DFT results

crystal	symmetry	functional	remark	enthalpy of formation [eV atom⁻¹]
cubic MgZr$_{3}$C	Pm-3m	LDA	doubtful: it includes the strain energy of another functional's geometry	-0.36
tetragonal AgBiTe$_{2}$	P4/mmm	GGA-PBEsol	-	-0.03
Co2AlPb2	P-3m1	HSE06	-	0.39
rhombohedral CoAgSn$_{6}$	R-3	AM05	-	0.02